Calculated properties

At the PBEsol level, Hf2S10SnZr2 (No. 166) shows an E_f of -1.1 eV per atom.
According to PBE, AlCo (No. 166) (cell parameters taken from AgAl) has an average nearest-neighbour interatomic distance of 2.599 Å and a mean Co-site bond distance (CN = 12) of 2.779 Å.